First-principles data

formula; theory; result
H2(HO)Si–OSiF3; OrbMol (a learned potential, on PBE0 structures); "Si-O bond energy 6.210 eV; reaction energy with an F atom -0.387 eV"
H2(H3SiO)Si–OSiH3; OrbMol (a learned potential, on PBE0 structures); "Si-O bond energy 5.828 eV; reaction energy with a CF radical -1.626 eV"
F3Si–OCH3; MP2 (PySCF); "Si-O bond energy 5.716 eV; reaction energy with an F atom -1.495 eV"
H2FSi–OCF3; CCSD(T) at the basis limit; "Si-O bond energy 5.799 eV; reaction energy with an F atom -1.150 eV; reaction energy with a CF radical -2.403 eV"
H2(H3SiO)Si–OH; B3LYP-D4 (Psi4, basis: jun-cc-pV(Q+d)Z); "Si-O bond energy 5.413 eV; reaction energy with a CF radical -2.012 eV"
H2(H3C)Si–OSiF3; CCSD(T) at the basis limit; "Si-O bond energy 6.160 eV; reaction energy with an F atom -0.551 eV"
(HO)3Si–OSiH3; MP2 (Psi4); "Si-O bond energy 6.487 eV; reaction energy with a CF radical -1.899 eV"